Experimentally, BaZn (Pm-3m) has a = 4.09 Å (CsCl type). When BaZn (Pm-3m, No. 221) is calculated with GGA-PBEsol, the lattice constant a is 3.989 Å, the density is 5.304 g/cm³ and the mean distance to the nearest neighbour is 3.454 Å.